crystal & symmetry & system & functional & remark & result \\
\hline
MoTeSe/PtSeTe bilayer & - & - & r2SCAN+rVV10 & - & binding energy 16.1 meV/Å²; spacing 3.68 Å; interface dipole 0.114 eV \\
monoclinic Ga$_2$O$_3$(100)/SnO$_2$(101) stack & - & - & r2SCAN+rVV10 & - & work of separation 1.56 J/m²; shortest distance across 1.87 Å; interface dipole -0.574 eV \\
Fm-3m Au(100) on Fm-3m NdS(100) & - & - & r2SCAN+rVV10 & - & work of separation 2.04 J/m²; shortest distance across 3.18 Å; contact potential 2.69 eV \\
Pmc21 InGaN2(010) [wurtzite (10-10)] on P3221 SiO2(10-10) & - & - & r2SCAN+rVV10 with HSE06 band edges & - & valence offset (film less substrate) 2.76 eV; conduction offset (film less substrate) -3.51 eV \\
Fm-3m Al(111) on I-42m Zr3GeO8(101) & - & - & r2SCAN+rVV10 & this method failed a lab check: work of separation & work of separation 1.45 J/m² \\
W(110) on La2SiO5(−101) (X1 oxyorthosilicate structure) & - & - & r2SCAN+rVV10 with HSE06 band edges & - & electron barrier 2.40 eV \\
iron trigallide (FeGa$_3$) & P4$_2$/mnm, no. 136 & (1 0 1) face, spin polarisation off & r²SCAN & may be polar & surface energy 1.6 J/m² \\
Ag/W interface & - & - & r²SCAN & - & interface energy 2.11 J/m²; work of separation 2.34 J/m² \\
P63mc InN(0001)B on R-3m Sb2Te3(0001), fit 2 & - & - & r2SCAN+rVV10 with HSE06 band edges & - & valence offset (film less substrate) -0.0736 eV; conduction offset (film less substrate) 0.399 eV \\
NbRhSb & Pnma, no. 62 & - & r2SCAN+rVV10 & - & formation energy -0.4 eV per atom \\
ReTa gate on a-ZrO$_2$ & - & - & r²SCAN & a learned potential made the glass; this method failed a lab check: effective work function on HfO₂ & effective work function 3.97 eV \\
Pnma YScO3(001) on Pm-3m KTaO3(110) & - & - & r2SCAN+rVV10 & - & work of separation 2.91 J/m²; shortest distance across 1.99 Å; interface dipole -0.362 eV \\